DFT results

amorphous In-Zn oxide (In:Zn = 2:1), H atom (neighbours In at 1.81 Å (which has 4 O), In at 2.02 Å (3 O); nearest O at 2.45 and 2.69 Å) at an O vacancy with one H 2.7 Å away (charge 0; as H on metal; the missing O was bonded to 3 In; the metals nearest to the vacant site are In at 1.7 Å, Zn at 2.4 Å, In at 2.5 Å, Zn at 2.5 Å and Zn at 3.2 Å) | DFT (r2SCAN) (remark: not checked against measurements; a learned potential made the glass; the structure isn't a minimum in HSE06; it may ionize in a larger cell; this form is never the stable one in HSE06) | ¹H isotropic hyperfine coupling constant: 190 MHz | smallest-magnitude eigenvalue of the ¹H hyperfine matrix: 188 MHz | principal ¹H hyperfine coupling constant of intermediate magnitude: 189 MHz | principal hyperfine parameter Aii of ¹H (largest in magnitude): 192 MHz
amorphous multicomponent oxide with In, Ga and Zn cations in a mole ratio of 2:3:1, H atom (neighbours Ga at 1.82 Å (which has 4 O), In at 1.87 Å (5 O); nearest O at 2.50 and 2.65 Å) at an O vacancy holding one H (charge 0; as H on metal; the missing O was bonded to 1 In and 2 Ga; nearest metals Ga at 1.7 Å, In at 2.2 Å, Ga at 2.4 Å, Ga at 3.4 Å and Ga at 3.8 Å) | DFT (r2SCAN) (remark: not checked against measurements; a learned potential made the glass; this form is never the stable one in HSE06) | ¹H isotropic hyperfine coupling constant: 19.8 MHz | smallest-magnitude eigenvalue of the ¹H hyperfine matrix: 18.7 MHz | principal ¹H hyperfine coupling constant of intermediate magnitude: 19.1 MHz | principal hyperfine parameter Aii of ¹H (largest in magnitude): 21.6 MHz
low-density amorphous InGaZnO4 (4.75 g/cm³), H atom (neighbours Zn at 1.75 Å (which has 3 O), Zn at 1.76 Å (3 O), In at 2.33 Å (6 O); nearest O at 2.69 and 2.70 Å) at an O vacancy holding one H (charge 0; as H on metal; the missing O was bonded to 1 In and 3 Zn; nearest metals Zn at 1.8 Å, Zn at 1.9 Å, In at 2.1 Å, Zn at 2.3 Å and Zn at 3.4 Å) | LAK on r2SCAN geometries (remark: not checked against measurements; a learned potential made the glass; this form is never the stable one in HSE06) | ¹H isotropic hyperfine coupling constant: 9.7 MHz | smallest-magnitude eigenvalue of the ¹H hyperfine matrix: 8.7 MHz | principal ¹H hyperfine coupling constant of intermediate magnitude: 9.1 MHz | principal hyperfine parameter Aii of ¹H (largest in magnitude): 11.3 MHz
non-crystalline Ga2O3, H atom (neighbours Ga at 1.55 Å (which has 4 O); nearest O at 2.52 and 2.56 Å) at an O vacancy with one H 3.0 Å away (charge 0; as H on metal; the missing O was bonded to 3 Ga; the metals nearest to the vacant site are Ga at 1.2 Å, Ga at 1.8 Å, Ga at 2.5 Å, Ga at 3.1 Å and Ga at 3.2 Å) | HSE06 on r2SCAN geometries (remark: not checked against measurements; a learned potential made the glass; this form is never the stable one in HSE06) | ¹H isotropic hyperfine coupling constant: 15.1 MHz | smallest-magnitude eigenvalue of the ¹H hyperfine matrix: 12.7 MHz | principal ¹H hyperfine coupling constant of intermediate magnitude: 13.9 MHz | principal hyperfine parameter Aii of ¹H (largest in magnitude): 18.7 MHz
non-crystalline Ga-Zn oxide of metal composition Ga:Zn = 5:1, H atom (neighbours Ga at 1.62 Å (which has 4 O), Ga at 1.80 Å (3 O); nearest O at 2.52 and 2.63 Å) at an O vacancy holding one H (charge 0; as H on metal; the missing O was bonded to 3 Ga and 1 Zn; nearest metals Ga at 1.6 Å, Ga at 1.9 Å, Ga at 2.0 Å, Zn at 2.6 Å and Ga at 3.5 Å) | HSE06 on r2SCAN geometries (remark: not checked against measurements; a learned potential made the glass; this form is never the stable one in HSE06) | ¹H isotropic hyperfine coupling constant: 114 MHz | smallest-magnitude eigenvalue of the ¹H hyperfine matrix: 104 MHz | principal ¹H hyperfine coupling constant of intermediate magnitude: 108 MHz | principal hyperfine parameter Aii of ¹H (largest in magnitude): 129 MHz
amorphous multicomponent oxide with In, Ga and Zn cations in a mole ratio of 1:4:1, H that isn't a hydroxyl's at an O vacancy holding one H (charge 0; with one electron trapped on metals) | DFT (r2SCAN) (remark: not checked against measurements; a learned potential made the glass; such forms are almost never the stable ones; most sites may ionize in a larger cell; some sites aren't minima in HSE06; some sites have a separate and much higher structure than the next lower charge's) | A_iso(¹H) (avg. of 21 sites): 78 MHz | isotropic part of the hydrogen-1 hyperfine tensor (lowest of 21 sites): -20 MHz | max. a_iso(¹H) over 21 sites: 635 MHz | standard deviation (1σ) of the ¹H isotropic hyperfine coupling constant over 21 sites: 148 MHz | ¹H Fermi-contact hyperfine coupling, mean of the 4 sites with 1 bonded Ga: 37 MHz | ¹H Fermi-contact hyperfine coupling, mean of the 9 sites with 2 bonded Ga: 99 MHz
non-crystalline In-Ga oxide of metal composition In:Ga = 1:2, H that isn't a hydroxyl's at an O vacancy holding one H (charge 0; with one electron trapped on metals) | LAK on r2SCAN geometries (remark: not checked against measurements; a learned potential made the glass; such forms are almost never the stable ones; some sites may ionize in a larger cell; some sites have a separate and much higher structure than the next lower charge's) | ¹H isotropic hyperfine interaction, mean for the 8 sites bonded to both 1 In and 1 Ga: 48 MHz
non-crystalline Ga-Zn oxide of metal composition Ga:Zn = 1:2, H that isn't a hydroxyl's at an O vacancy holding one H (charge 0; with one electron trapped on metals) | HSE06 on r2SCAN geometries (remark: not checked against measurements; a learned potential made the glass; such forms are almost never the stable ones; some sites may ionize in a larger cell; some sites aren't minima in HSE06) | A_iso(¹H) (avg. of 24 sites): 53 MHz | isotropic part of the hydrogen-1 hyperfine tensor (lowest of 24 sites): 0.0 MHz | max. a_iso(¹H) over 24 sites: 277 MHz | standard deviation (1σ) of the ¹H isotropic hyperfine coupling constant over 24 sites: 69 MHz | ¹H Fermi-contact hyperfine coupling, mean of the 4 sites with 1 bonded Ga: 53 MHz | ¹H isotropic hyperfine interaction, mean for the 11 sites bonded to both 1 Ga and 1 Zn: 33 MHz
amorphous multicomponent oxide with In, Ga and Zn cations in a mole ratio of 3:2:1, H atom (neighbours Zn at 1.74 Å (which has 4 O), Zn at 1.80 Å (4 O); nearest O at 2.55 and 2.60 Å) at an O vacancy with one H 2.8 Å away (charge 0; as H on metal; the missing O was bonded to 1 In, 1 Ga and 2 Zn; the metals nearest to the vacant site are Ga at 2.0 Å, In at 2.0 Å, Zn at 2.2 Å, Zn at 2.5 Å and In at 3.6 Å) | LAK on r2SCAN geometries (remark: not checked against measurements; a learned potential made the glass; it may ionize in a larger cell; this form is never the stable one in HSE06) | ¹H isotropic hyperfine coupling constant: 98 MHz | smallest-magnitude eigenvalue of the ¹H hyperfine matrix: 96.0 MHz | principal ¹H hyperfine coupling constant of intermediate magnitude: 96.0 MHz | principal hyperfine parameter Aii of ¹H (largest in magnitude): 101 MHz
amorphous multicomponent oxide with In, Ga and Zn cations in a mole ratio of 2:1:2, H atom (neighbours Ga at 1.61 Å (which has 3 O), Zn at 1.86 Å (3 O); nearest O at 2.65 and 2.72 Å) at an O vacancy holding one H (charge 0; as H on metal; the missing O was bonded to 2 Ga and 1 Zn; nearest metals Ga at 1.7 Å, Zn at 1.9 Å, Ga at 2.3 Å, Zn at 3.0 Å and In at 3.4 Å) | LAK on r2SCAN geometries (remark: not checked against measurements; a learned potential made the glass; it may ionize in a larger cell; this form is never the stable one in HSE06) | ¹H isotropic hyperfine coupling constant: 73.8 MHz | smallest-magnitude eigenvalue of the ¹H hyperfine matrix: 68.3 MHz | principal ¹H hyperfine coupling constant of intermediate magnitude: 69.6 MHz | principal hyperfine parameter Aii of ¹H (largest in magnitude): 83.6 MHz
amorphous multicomponent oxide with In, Ga and Zn cations in a mole ratio of 5:1:6, H atom (neighbours Zn at 1.65 Å (which has 3 O), In at 1.88 Å (5 O); nearest O at 2.44 and 2.66 Å) at an O vacancy with one H 2.7 Å away (charge 0; as H on metal; the missing O was bonded to 1 In and 3 Zn; the metals nearest to the vacant site are Zn at 1.9 Å, Zn at 2.0 Å, In at 2.2 Å, Zn at 2.2 Å and Zn at 3.1 Å) | LAK on r2SCAN geometries (remark: not checked against measurements; a learned potential made the glass; it may ionize in a larger cell; this form is never the stable one in HSE06) | ¹H isotropic hyperfine coupling constant: 24.5 MHz | smallest-magnitude eigenvalue of the ¹H hyperfine matrix: 22.5 MHz | principal ¹H hyperfine coupling constant of intermediate magnitude: 23.1 MHz | principal hyperfine parameter Aii of ¹H (largest in magnitude): 27.9 MHz
non-crystalline In-Ga oxide of metal composition In:Ga = 1:5, H atom (neighbours Ga at 1.58 Å (which has 3 O), In at 2.16 Å (4 O); nearest O at 2.46 and 2.58 Å) at an O vacancy with one H 3.0 Å away (charge 0; as H on metal; the missing O was bonded to 3 Ga; the metals nearest to the vacant site are Ga at 1.6 Å, Ga at 1.8 Å, Ga at 2.2 Å, Ga at 3.5 Å and Ga at 3.5 Å) | DFT (r2SCAN) (remark: not checked against measurements; a learned potential made the glass; this form is never the stable one in HSE06) | ¹H isotropic hyperfine coupling constant: 6.4 MHz | smallest-magnitude eigenvalue of the ¹H hyperfine matrix: 4.3 MHz | principal ¹H hyperfine coupling constant of intermediate magnitude: 4.6 MHz | principal hyperfine parameter Aii of ¹H (largest in magnitude): 10.4 MHz